Calculated properties

| Compound | Symmetry | Functional | Density of states within about 0.2 eV of the Fermi energy [states/eV per atom] |
|---|---|---|---|
| W2NbB2 | P4/mbm | MS1 | 0.485 |